[DFT (r2SCAN)] tetragonal Ge6MgRh4 (I-42m): density of states within about 0.4 eV of the Fermi level = 0.205 states/eV per atom
[SCAN+rVV10] tetragonal CN4Ti8 (P-4m2), Hf replacing Ti (site 4 of 4), 1 out of 16: density of states within about 0.4 eV of the Fermi level = 0.495 states/eV per atom
[DFT (r2SCAN)] Mg5In (C2): density of states within about 0.4 eV of the Fermi level = 0.380 states/eV per atom
[r²SCAN+D3(BJ)] monoclinic S8Sn2TiZr (P2/m), Br replacing S (next to 2 Sn and 1 Ti), 1 out of 16: density of states within about 0.4 eV of the Fermi level = 0.152 states/eV per atom
[rMS-RPBEl] monoclinic Ge3Sc4Si (Cm): density of states within about 0.4 eV of the Fermi level = 0.491 states/eV per atom
[DFT-PBEsol] monoclinic AlAu2Sc3Zn3 (Cm): density of states within about 0.4 eV of the Fermi level = 0.610 states/eV per atom
[optB88-vdW] trigonal Pt4S4Se3Te (P3m1), neutral S vacancy defect (site 4 of 4), 36 atoms per supercell: density of states within about 0.4 eV of the Fermi level = 0.237 states/eV per atom
[r²SCAN+rVV10] monoclinic FeNi8Pt3 (P2/m), neutral Fe-on-Pt antisite (next to 2 Fe and 10 Ni), 24 atoms per supercell: density of states within about 0.4 eV of the Fermi level = 0.933 states/eV per atom, spin polarisation near the Fermi level = -65.63 %, net spin moment of the cell = 23.94 μB, largest spin moment on one atom = 3.256 μB